DFT results

According to r2SCAN, CuGa2Te4 [I-42m, no. 121] has a lattice constant a of 5.751 Å and a lattice constant c of 12.46 Å.
At the PBEsol+DMFT level, MoPt2Si3 [Pmc21] shows a largest lasting moment of a d shell in the paramagnet of 0.049 μB and a largest instantaneous moment of a d shell of 1.678 μB.
According to r²SCAN+D3(BJ), Ni5AsTe2 [I4/mmm, no. 139] has a density of states within about 0.2 eV of the Fermi level of 0.665 states/eV per atom.
According to r2SCAN, LiFeSn2O6 [C2/c, no. 15] (remark: not the ground state) has a lattice constant a of 11.42 Å, a lattice constant b of 7.660 Å and a lattice constant c of 5.941 Å.
According to HSE06, a neutral Cd-on-Pb antisite (site 3 of 3) in Pb5CdS6 [P-3m1] (36-atom cell) has a computed widest gap near the Fermi level of 1.416 eV and a computed gap between filled and empty levels of 1.416 eV.
At the TM level, Hf2AlSi2 [Immm] shows a density of states within about 0.4 eV of the Fermi level of 0.424 states/eV per atom.
At the r²SCAN+D3(BJ) level, Ga2SiSe [I-42d, no. 122] shows a volume of 23 Å³/atom.
According to LDA, a neutral Ga vacancy in In5Ga2Sn4 [C2/m, no. 12] (33-atom supercell, referenced to the pure elements) (remark: doubtful: it includes the strain energy of another functional's geometry) has a defect formation energy of 0.3 eV.